Simulation summary

| formula | symmetry | system | theory | remark | result |
|---|---|---|---|---|---|
| AsLi2PZn2 | P-4m2 | - | SCAN | - | volume 16.2 Å³ per atom |
| GaIn5Se4Te2 | Cm | - | PET-OMat-S+D3(BJ) (machine-learned potential) | without LO-TO splitting | top optical phonon 244 cm⁻¹ |
| NbTa3W4 | Pmmm | - | r²SCAN | - | volume 16.9 Å³ per atom |
| ZnSnO3 | R32 | neutral Sn-on-Zn antisite, 40-atom cell, from the pure elements | PBE | doubtful | defect formation energy 1.35 eV |
| Al3InP4 | P-43m | - | MACE-MPA-0 (machine-learned potential) | - | volume 22.1 Å³ per atom |
| antifluorite Mg2Ge | Fm-3m | (111) surface, 3.7 Å film | WC | - | ionization potential 3.58 eV |
| TaSiC2 | P3m1 | neutral Si vacancy, 36-atom cell | PBE | - | mean outward shift of the defect site's first shell of neighbours 0.402 Å; largest shift of a host atom 0.421 Å |
| HfSn2STe5 | - | sheet | PBE | - | density of states within about 0.4 eV of the Fermi level 0.315 states/eV per atom |
| Ge2S3Se | - | P-on-Se substitution in a sheet, 1 in 6 | PET-OMAD-S (machine-learned potential) | - | substitution energy 1.48 eV |
| CdHgTe2 | P3m1 | - | PBE+D3 | - | volume 35.3 Å³ per atom |
| AsBrTa | - | 2D form | r²SCAN | doubtful | work function 4.04 eV |
| FPSrZn | P4/nmm | Ge-on-P substitution, 1 in 8 | AM05 | doubtful | net spin moment of the cell 0.333 μB; largest spin moment on one atom 0.102 μB |